| Compound | Case | Theory | Remark | Smallest-magnitude principal component of A(²⁷Al) [MHz] | Intermediate-magnitude principal value of the ²⁷Al hyperfine tensor [MHz] | Largest-magnitude principal value of the ²⁷Al hyperfine tensor [MHz] |
|---|---|---|---|---|---|---|
| aluminum nitride (AlN) | Ti_{Al}–S_{N} center, charge 0, spin 1, about C3v symmetry, nucleus: Al with 4 N at 1.84 to 1.91 Å, 3.19 Å from the atom with the most spin, mean of 6 alike | HSE06 | the isotropic part lacks core polarization | 1.57 | 2.40 | 3.46 |